Calculated properties

formula, symmetry, system, theory, remark, result
monoclinic HfO2, "P2_1/c, no. 14", "defect pair of a calcium substitutional on hafnium and a titanium substitutional on hafnium (Ca_Hf–Ti_Hf), charge -1, spin 1/2, about C1 symmetry, nucleus: O with 3 Hf at 2.05 to 2.13 Å, 2.73 Å from the atom with the most spin", PBEsol on HSE06 geometries, this charge is never the stable one, isotropic ¹⁷O hyperfine coupling a -2.73 MHz; axial ¹⁷O hyperfine coupling b (A∥ = a + 2b) -4.99 MHz; net spin on the atom (in its Voronoi cell) 0.030 electrons
Mg1 O1, -, "scandium substitutional on magnesium (Sc_Mg), charge 0, spin 1/2, about D4h symmetry, nucleus: O with 6 Mg at 2.10 to 2.11 Å, 3.64 Å from the atom with the most spin, mean of 8 alike", hybrid DFT (HSE06), -, isotropic ¹⁷O hyperfine coupling a -0.14 MHz; axial ¹⁷O hyperfine coupling b (A∥ = a + 2b) -0.25 MHz; quadrupole coupling eQVzz/h of ¹⁷O 0.04 MHz; net spin on the atom (in its Voronoi cell) 0.001 electrons
beta-Ga2O3, -, "defect pair of a beryllium substitutional on gallium and a hafnium substitutional on gallium (Be_Ga–Hf_Ga), charge +1, spin 1/2, on the Ga site with 4 O at a mean 1.84 Å and the Ga site with 6 O at a mean 2.00 Å, about C1 symmetry, nucleus: O with 1 Be at 1.61 Å and 2 Ga at 1.83 to 1.95 Å, 2.67 Å from the atom with the most spin", PBEsol on HSE06 geometries, -, isotropic ¹⁷O hyperfine coupling a -3.15 MHz; axial ¹⁷O hyperfine coupling b (A∥ = a + 2b) -10.1 MHz; quadrupole coupling eQVzz/h of ¹⁷O 4.63 MHz; net spin on the atom (in its Voronoi cell) 0.064 electrons
theta-Al2O3, -, "defect pair of a nitrogen substitutional on oxygen and the aluminum vacancy (N_O–V_Al), charge +3, spin 1/2, on the Al site with 4 O at a mean 1.77 Å and the O site with 3 Al at a mean 1.83 Å, about Cs symmetry, nucleus: O with 4 Al at 1.82 to 2.03 Å, 3.23 Å from the atom with the most spin", PBEsol on HSE06 geometries, -, isotropic ¹⁷O hyperfine coupling a -2.76 MHz; axial ¹⁷O hyperfine coupling b (A∥ = a + 2b) -1.13 MHz; quadrupole coupling eQVzz/h of ¹⁷O -0.88 MHz; net spin on the atom (in its Voronoi cell) 0.005 electrons
monoclinic ZrO2, -, "defect pair of a strontium substitutional on zirconium and the oxygen vacancy (Sr_Zr–V_O), charge +1, spin 1/2, on the O site with 3 Zr at a mean 2.09 Å, about C1 symmetry, nucleus: O with 3 Zr at 2.04 to 2.11 Å, 2.7 Å from the atom with the most spin", PBEsol on HSE06 geometries, this charge is never the stable one, isotropic ¹⁷O hyperfine coupling a -3.03 MHz; axial ¹⁷O hyperfine coupling b (A∥ = a + 2b) -5.47 MHz; quadrupole coupling eQVzz/h of ¹⁷O -0.64 MHz; net spin on the atom (in its Voronoi cell) 0.033 electrons
HfZrO4, Pc, "Mg on Hf's site next to W on Hf's site, polar orthorhombic phase, Hf and Zr in alternate (001) planes, charge -1, spin 1/2, about C1 symmetry, nucleus: O with 2 Zr at 2.13 to 2.22 Å, 1 W at 2.15 Å and 1 Mg at 2.16 Å, 2.15 Å from the atom with the most spin", PBEsol on HSE06 geometries, -, isotropic ¹⁷O hyperfine coupling a 0.23 MHz; axial ¹⁷O hyperfine coupling b (A∥ = a + 2b) -4.32 MHz; net spin on the atom (in its Voronoi cell) 0.035 electrons
HfSiO4, I41/amd, "Mn on Hf's site, charge -2, spin 5/2, about D2d symmetry, nucleus: O with 1 Si at 1.63 Å and 2 Hf at 2.07 to 2.33 Å, 4.57 Å from the atom with the most spin, mean of 4 alike", r2SCAN on HSE06 geometries, in a test radical the isotropic part was over 25% off the all-electron value, isotropic ¹⁷O hyperfine coupling a -0.52 MHz; axial ¹⁷O hyperfine coupling b (A∥ = a + 2b) -0.14 MHz
quartz (SiO2), "P3_221, no. 154", "defect pair of a boron substitutional on silicon and a zirconium substitutional on silicon (B_Si–Zr_Si), charge 0, spin 1/2, about C1 symmetry, nucleus: O with 1 B at 1.49 Å and 1 Si at 1.64 Å, 2.09 Å from the atom with the most spin", hybrid DFT (HSE06), -, isotropic ¹⁷O hyperfine coupling a -34.2 MHz; axial ¹⁷O hyperfine coupling b (A∥ = a + 2b) -64.2 MHz; quadrupole coupling eQVzz/h of ¹⁷O 7.79 MHz; field-gradient asymmetry η 0.43; net spin on the atom (in its Voronoi cell) 0.379 electrons; net s spin on the atom (in its PAW sphere) 0.007 electrons